compound, symmetry, case, method, "thermoelectric power factor (PF) anisotropy ratio, best/worst axis, with electron doping optimised for the best axis (AMSET, T = 300 K)", maximum n-type thermoelectric figure of merit at 300 K for an assumed κ_L, electron deformation potential [eV], AMSET input high-frequency relative permittivity, static dielectric constant used in AMSET, effective energy of the polar optical phonons [meV]
Co3RhSn3Ge3Te6, R-3, "temperature: 300, carriers: electrons, doping: 19", r²SCAN, 1.1, 0.82, 2.4, 21.6, 30.5, 24